Calculated properties

We ran DFT (r2SCAN) on ordered Cu2Te0.5Se2.5 in #59 and found that its Cu 3d orbital occupancy per atom is 9.6, its Cu 3d-band center vs. EF (occupied states) is -2.79 eV, its Te 5s orbital occupancy per atom is 1.8, its Te 5s-band center vs. EF (occupied states) is -11.50 eV, its Te 5p orbital occupancy per atom is 4.5 and its Te 5p-band center vs. EF (occupied states) is -2.99 eV.
When Sn3Hf2Sc4C3 in #15 is calculated with DFT (r2SCAN), the Sc 3d orbital occupancy per atom is 1.8, the Sc 3d-band center vs. EF (occupied states) is -2.24 eV, the Hf 5d orbital occupancy per atom is 2.9, the Sn 5s orbital occupancy per atom is 1.5, the Sn 5s-band center vs. EF (occupied states) is -7.25 eV and the Sn 5p orbital occupancy per atom is 2.9.
We ran DFT (r2SCAN) on Ni5VTi6 in #10 and found that its Ti 3d orbital occupancy per atom is 3.0, its Ti 3d-band center vs. EF (occupied states) is -2.05 eV, its V 3d orbital occupancy per atom is 4.0, its V 3d-band center vs. EF (occupied states) is -1.72 eV, its Ni 3d orbital occupancy per atom is 8.8 and its Ni 3d-band center vs. EF (occupied states) is -2.53 eV.
We ran DFT (r2SCAN) on CrMnAl4 in P4/mmm and found that its Cr 3d orbital occupancy per atom is 5.3, its Cr 3d-band center vs. EF (occupied states) is -1.98 eV, its Mn 3d orbital occupancy per atom is 5.9, its Mn 3d-band center vs. EF (occupied states) is -2.50 eV, its Al 3p orbital occupancy per atom is 2.2 and its Al 3p-band center vs. EF (occupied states) is -4.08 eV.
We ran DFT (r2SCAN) on ScF3 in P6/mmm and found that its Sc 3d orbital occupancy per atom is 1.0, its barycentre of the filled part of the Sc 3d band referenced to the valence band edge Ev is -2.01 eV, its F 2p orbital occupancy per atom is 5.6 and its barycentre of the filled part of the F 2p band referenced to the valence band edge Ev is -1.26 eV.
We ran DFT (r2SCAN) on YCe2N3 in #71 and found that its Ce 5d orbital occupancy per atom is 1.7, its Ce 5d-band center vs. EF (occupied states) is -3.01 eV, its Ce 4f orbital occupancy per atom is 1.0, its Ce 4f-band center vs. EF (occupied states) is -1.03 eV, its Y 4d orbital occupancy per atom is 1.4 and its Y 4d-band center vs. EF (occupied states) is -2.82 eV.
We ran DFT (r2SCAN) on In3Pt12Ge in #123 and found that its Pt 5d orbital occupancy per atom is 9.0, its Pt 5d-band center vs. EF (occupied states) is -3.22 eV, its In 5s orbital occupancy per atom is 1.2, its In 5s-band center vs. EF (occupied states) is -6.32 eV, its In 5p orbital occupancy per atom is 2.1 and its In 5p-band center vs. EF (occupied states) is -4.74 eV.
When Sc2Ba3O5Te in #123 is calculated with DFT (r2SCAN), the Te 5s orbital occupancy per atom is 1.8, the barycentre of the filled part of the Te 5s band referenced to the valence band edge Ev is -9.53 eV, the Te 5p orbital occupancy per atom is 5.3 and the barycentre of the filled part of the Te 5p band referenced to the valence band edge Ev is -1.23 eV.
When InZr4C2Te in #187 is calculated with DFT (r2SCAN), the Zr 4d orbital occupancy per atom is 2.9, the In 5s orbital occupancy per atom is 1.2, the In 5s-band center vs. EF (occupied states) is -5.16 eV, the In 5p orbital occupancy per atom is 2.2, the In 5p-band center vs. EF (occupied states) is -2.05 eV and the C 2p orbital occupancy per atom is 3.3.
We ran DFT (r2SCAN) on Er3Pt2Ga9 in Immm and found that its Ga 4p orbital occupancy per atom is 2.2 and its Ga 4p-band center vs. EF (occupied states) is -3.81 eV.
We ran DFT (r2SCAN) on Bi3B6O14 in #1 and found that its O 2p orbital occupancy per atom is 4.9 and its barycentre of the filled part of the O 2p band referenced to the valence band edge Ev is -3.48 eV.
When Ga2PtLa2 in #12 is calculated with DFT (r2SCAN), the Ga 4s orbital occupancy per atom is 1.2, the Ga 4s-band center vs. EF (occupied states) is -6.19 eV, the Ga 4p orbital occupancy per atom is 2.2 and the Ga 4p-band center vs. EF (occupied states) is -1.87 eV.
When C5H6ClNO5 in P-1 is calculated with r²SCAN+rVV10, the N 2p orbital occupancy per atom is 3.4, the barycentre of the filled part of the N 2p band referenced to the valence band edge Ev is -6.94 eV, the Cl 3p orbital occupancy per atom is 1.4 and the barycentre of the filled part of the Cl 3p band referenced to the valence band edge Ev is -7.98 eV.
When DyH2Br in R-3m is calculated with r²SCAN+rVV10, the Dy 5d orbital occupancy per atom is 2.0, the barycentre of the filled part of the Dy 5d band referenced to the valence band edge Ev is -3.90 eV, the H 1s orbital occupancy per atom is 1.2, the barycentre of the filled part of the H 1s band referenced to the valence band edge Ev is -4.02 eV, the Br 4p orbital occupancy per atom is 5.3 and the barycentre of the filled part of the Br 4p band referenced to the valence band edge Ev is -3.59 eV.
We ran DFT (r2SCAN) on InRh5V4 in #123 and found that its V 3d orbital occupancy per atom is 3.7, its V 3d-band center vs. EF (occupied states) is -2.26 eV, its Rh 4d orbital occupancy per atom is 8.3, its Rh 4d-band center vs. EF (occupied states) is -3.20 eV, its In 5s orbital occupancy per atom is 1.0 and its In 5s-band center vs. EF (occupied states) is -6.93 eV.
We ran DFT (r2SCAN) on MnZn2N3 in #36 and found that its Zn 3d orbital occupancy per atom is 9.9, its barycentre of the filled part of the Zn 3d band referenced to the valence band edge Ev is -6.50 eV, its Mn 3d orbital occupancy per atom is 5.1, its barycentre of the filled part of the Mn 3d band referenced to the valence band edge Ev is -4.08 eV, its N 2p orbital occupancy per atom is 4.5 and its barycentre of the filled part of the N 2p band referenced to the valence band edge Ev is -4.03 eV.